First-principles data

Formula  Symmetry  System  Method  Remark  Result
Zr4O  R-3  neutral O monovacancy (site 2 of 2), 30-atom cell, Zr-rich  DFT-HSE06  doubtful: it includes the strain energy of another functional's geometry  energy of formation 0.06 eV
Mo2Ge3  C2/m  -  r²SCAN+D3(BJ)  -  density of states N(E) averaged over approximately E_F ± 0.4 eV 0.521 states/eV per atom
Mo2CaO4  Cmcm  neutral O self-interstitial, 42-atom cell, from the pure elements  OFR2  doubtful: it includes the strain energy of another functional's geometry  energy of formation -1.32 eV
BiTl5Se4  C2/m  (010)-oriented surface, 4.3 Å film  PET-OMat-S (machine-learned potential)  -  specific surface energy 0.12 J m-2
HfFePtAl  F-43m  neutral Hf vacancy, 32-atom cell, from the pure elements  DFT-r2SCAN  -  energy of formation 1.98 eV
CuNi  R-3m  -  DFT-PBEsol  -  magnetization M 0.19 μ_B/atom
TaLaBa2O6  R-3  substitutional Au impurity at the Ta site, 1 in 4  MS1  doubtful: it includes the strain energy of another functional's geometry  substitution energy 10.12 eV
GaRu2Y5  Fmmm  -  r²SCAN+rVV10  -  density of states N(E) averaged over approximately E_F ± 0.4 eV 0.715 states/eV per atom